Simulation summary

TiCuSiP (No. 129), at the lattice parameters of ZrCuSiP
functional: DFT-r2SCAN
phonon-limited resistivity at 300 K: 32 μΩ cm

Zr2V3Al (No. 166)
functional: DFT-PBEsol
volume: 16 Å³/atom

ordered BeCdSe0.5Te1.5 (No. 42)
functional: MVS
remark: doubtful
mean electron effective mass: 0.30 m_e

gallium sesquitelluride (No. 109)
functional: DFT-PBEsol
highest zone-centre vibration of the computed cell: 252.5 cm⁻¹

Nb2Pd (I4/mcm), -2.4% biaxial strain in the (001) plane, other dimensions held
functional: MS2
density of states within about 0.2 eV of the Fermi level: 1.073 states/eV per atom

Ti2TaMo3 (No. 65), +2% axial strain along [100] at fixed cross-section
functional: DFT-r2SCAN
lowest optical phonon at the zone centre (negative if imaginary): 117.0 cm⁻¹

magnesium boronitride (No. 123)
functional: DFT-r2SCAN
mean electron effective mass: 0.30 m_e

ordered In0.5Al0.25Ga0.25P0.5Sb0.5 (No. 6)
functional: DFT-r2SCAN
remark: without LO-TO splitting
highest zone-center phonon frequency: 362 cm-1

MgSnTe2 (No. 166), under an applied pressure of 2 GPa
functional: DFT-r2SCAN
lowest optical phonon at the zone centre (negative if imaginary): 50.26 cm⁻¹

TaMoSi (No. 189)
functional: DFT-r2SCAN
volume: 15 Å³/atom

Sb2Ti4O11 (No. 12)
functional: DFT-HSE06
formation energy: -2.6 eV/atom

ZrNbRuC (No. 186)
functional: MACE-MPA-0 (machine-learned potential)
shear modulus (Hill average): 56.79 GPa
Young's modulus (Hill average): 155.2 GPa
elastic constant C11: 298.9 GPa
elastic constant C12: 130.7 GPa
elastic constant C13: 144.2 GPa
elastic constant C33: 311.6 GPa

NiCuIn4 (No. 123), at the lattice parameters of NiAgIn4
functional: rev-vdW-DF2
density of states within about 0.2 eV of the Fermi level: 0.424 states/eV per atom

Hf3NbC2N2 (P4/mmm)
functional: DFT-PBEsol
bulk modulus: 281 GPa

ordered ZrGa0.5Al1.5 (No. 166)
functional: PET-MAD-S 1.6 (machine-learned potential)
remark: without LO-TO splitting
highest zone-center phonon frequency: 465 cm-1

Ti6Co4CuAg (No. 139)
functional: DFT (LDA)
remark: doubtful: it includes the strain energy of another functional's geometry
energy of mixing from Ti3Co2Cu and Ti3Co2Ag in the P4/mmm structure: 16.25 meV/atom